Crystal, Functional, Remark, Pt-F bond length in the transition state (breaking bond) [angstrom], Forming F-H bond distance at the TS [angstrom], Magnitude of the imaginary frequency at the transition state in the rigid-slab approximation [cm^-1], net Bader charge of the adsorbate at the transition state [e], Zero-point energy correction to the forward activation energy [eV]
the reaction PtF* + H* → Pt* + HF* on Pt(111), rev-vdW-DF2, "the saddle is only one stage's, and another may be higher; DFT didn't follow the whole path", 2.07, 1.43, 372, 0.00, -0.01